Simulation summary

Q: What does DFT (r2SCAN) give for Sr4Al6MoO16 (space group No. 119)?
A: The electron mass m* in the basal (ab) plane is 8.4 m0 and the m_e* along c is 6.5 m0.

Q: What does hybrid DFT (HSE06) give for PdCrTaO6 (space group No. 102)?
A: The magnitude of the largest Cr magnetic moment within atomic spheres is 2.41 μ_B.